First-principles data

La3Mg7Ir4 (C2/m) / r²SCAN / modulus of rigidity: 30 GPa / modulus of elasticity: 79 GPa